First-principles data

BaSnHf2O6 (space group Pmm2), (001) biaxial strain, ε = +1.6%; PBE0@PBE; theoretical energy band gap 4.74 eV